Calculated properties

crystal, case, functional, remark, log10 of an upper bound on the high-pressure rate constant in s⁻¹ at 200 °C, log10 of an upper bound on the high-pressure rate constant in s⁻¹ at 300 °C, log10 of an upper bound on the high-pressure rate constant in s⁻¹ at 400 °C
gas-phase reaction Mg(NiPr2)2 → Mg(NiPr2) + NiPr2, -, a collision-limit estimate on ωB97M-V//PBE0-D3(BJ), not checked against measurements, -14.5, -8.4, -4.1
the gas-phase reaction Te(tBu)2 → Te(tBu) + tBu, -, a collision-limit estimate on r²SCAN-D4//PBE0-D3(BJ), not checked against measurements; spin-orbit coupling is treated only roughly, 2.3, 5.4, 7.6
gas-phase reaction Cr(PF3)3 → Cr(PF3)2 + PF3, -, a collision-limit estimate on CCSD(T)//PBE0-D3(BJ), not checked against measurements; a ground state's spin is unsure; a large T1 diagnostic, 6.1, 8.2, 9.7
gas-phase reaction GaBr3(thf) → GaBr3 + THF, thf: tetrahydrofuran, a collision-limit estimate on r²SCAN-D4//PBE0-D3(BJ), not checked against measurements, 6.8, 8.8, 10.2